Task: estimate the r2SCAN+rVV10 result for the neutral Au_Y defect in tetragonal Al4AuPt3Y2 (space group No. 115) (supercell of 30 atoms).
Answer: DOS within ~0.4 eV of EF 0.494 states/eV per atom